Simulation summary

| Formula | Space group | Functional | Remark | Result |
|---|---|---|---|---|
| ordered Cd0.5Zn0.5Se | I-42d | r²SCAN+rVV10 shifted to the HSE06 gap | - | refractive index at long wavelengths 2.49; electronic permittivity 6.18; refractive index at 589 nm 2.76; birefringence at long wavelengths 0.018; birefringence at 589 nm 0.029; onset of direct absorption at 1 per μm 1.94 eV |
| CeYO2Te | I4mm | r²SCAN | - | site moments (Ce) 0.91 μB |
| CeHg3Se2F6 | C2/m | r²SCAN+rVV10 | - | electron effective mass 22.00 m_e |
| MgAu3Ga | Pmmn | r²SCAN | - | states at the Fermi level 0.32 per eV per atom |
| C8H16CuN8Pt | P-1 | r²SCAN+rVV10 shifted to the HSE06 gap | - | onset of direct absorption at 1 per μm 5.02 eV; calculated onset above band gap 1.08 eV; onset of direct absorption at 10 per μm 6.23 eV; direct absorption at 589 nm 0.00 per μm; efficiency of an ideal solar cell 0.5 μm thick by direct absorption 0.0 % |
| BaPuCl4 | C2/c | r²SCAN+rVV10 | - | magnetic moment 1.00 μB/atom |
| NaPb2NpO6 | P21/c | r²SCAN | - | hole mass (at 7° from a) 1.4 m_e; hole mass (along b) 3.4 m_e; hole mass (at 7° from the normal to the ab plane) 3.6 m_e |
| SrLaSe2 | R-3m | r²SCAN+rVV10 | - | reflectance (450 nm) 10 %; reflectance (550 nm) 11 %; reflectance (633 nm) 17 %; reflectance (650 nm) 18 % |
| BiFe(BO3)2 | R-3 | r²SCAN+U | - | magnetic moment 0.00 μB/atom |
| CrVO4-type TlPO4 | - | HSE06 | - | calculated least direct gap 2.92 eV; calculated band gap with spin-orbit coupling 2.54 eV; calculated least direct gap with spin-orbit coupling 2.94 eV |
| Cs2Ac2PaSe6 | C2/m | r²SCAN+rVV10 shifted to the HSE06 gap | - | refractive index at long wavelengths 2.07; electronic permittivity 4.30; refractive index at 589 nm 2.17; birefringence at long wavelengths 0.121; birefringence at 589 nm 0.166; onset of direct absorption at 1 per μm 2.37 eV |
| LaRu2P2 | I4/mmm | r²SCAN | - | mean interband ε2 from 800 to 2500 nm 14 |
| NbCuIn | I4mm | r²SCAN | - | volume 16.8 Å³/atom |
| LaPt2Si3 | I4/mmm | r²SCAN | - | unscreened plasma energy of free electrons 3.92 eV; least unscreened plasma energy over polarisations 2.86 eV; lowest plasmon 16.31 eV; sunlight absorbed by an opaque piece 50 %; daylight through a 10 nm film 33 %; width of hyperbolic range 0.00 eV |
| Ti2Pd2Ag2InAl | P-4m2 | r²SCAN | metallic, and in good metals electrons carry most of the heat | bulk over shear modulus 3.60; longitudinal sound speed 4.69 km/s; transverse sound speed 2.11 km/s; mean sound speed 2.38 km/s; Debye temperature 279 K; minimum lattice thermal conductivity 0.77 W/(m K) |
| CaYZn10 | Pmmm | r²SCAN | - | elastic constant (C11) 184 GPa; elastic constant (C12) 44.3 GPa; elastic constant (C13) 44.6 GPa; elastic constant (C22) 139 GPa; elastic constant (C23) 50.2 GPa; elastic constant (C33) 140 GPa |
| CsBiTeO6 | P312 | r²SCAN | - | electron density of states mass 0.65 m_e; effective density of conduction states at 300 K 1.3e+19 per cm³; distance to the next conduction band 2.84 eV; hole mass 8.2 m_e; hole density of states mass 9.5 m_e; effective density of valence states at 300 K 7.3e+20 per cm³ |
| Cs2Cu3ZrF12 | P2_1/m | r²SCAN+U | - | energy above hull 0.0 meV/atom; density 4.55 g/cm³ |
| BaPt2As2 | P21/m | r²SCAN | - | colour CIELAB (L*) 71; colour CIELAB (a*) 3; colour CIELAB (b*) 12; colour CIELAB (C*) 12 |
| Nb2RuGa3 | P63/mmc | r²SCAN | - | states at the Fermi level 0.69 per eV per atom |
| Sc2HfZn5 | I4/mmm | r²SCAN | - | plasma frequency 2.86 eV; rms Fermi velocity 3.53 ×10⁵ m/s; resistivity times mean free path 24.1 ×10⁻¹⁶ Ω m²; lowest plasma frequency 2.84 eV; highest plasma frequency 2.89 eV; resistivity times mean free path along best axis 22.7 ×10⁻¹⁶ Ω m² |
| RbBe4P3 | P4/mmm | r²SCAN | - | field gradient Vzz (Rb) -4.25 ×10²¹ V/m²; field gradient's asymmetry (Rb) 0.00; quadrupole coupling size (Rb) 13.7 MHz; highest NQR line (Rb) 6.87 MHz; field gradient Vzz (Be) -0.46 ×10²¹ V/m²; field gradient's asymmetry (Be) 0.55 |
| Li4Rh2TlIn | P-4m2 | r²SCAN | - | mean Bader charge (Li) 0.85 e; mean Bader charge (Rh) -1.29 e; mean Bader charge (Tl) -0.59 e; mean Bader charge (In) -0.23 e |
| Sr2HfCl8 | C2/m | r²SCAN+rVV10 | - | electron density of states mass 4.8 m_e; effective density of conduction states at 300 K 2.6e+20 per cm³; distance to the next conduction band 0.15 eV; hole mass 2.9 m_e; hole density of states mass 3.9 m_e; effective density of valence states at 300 K 1.9e+20 per cm³ |